Calculated properties

Q: What does GGA-PBEsol give for Cd2S2TeZn in Imm2?
A: The lowest zone-center optical phonon frequency (negative if imaginary) is 43.14 1/cm, the average lattice thermal conductivity at 300 K is 6.263 W/(m K) and the lattice thermal conductivity (κxx + κyy + κzz)/3 at 300 K with one isotope per element is 6.451 W/(m K).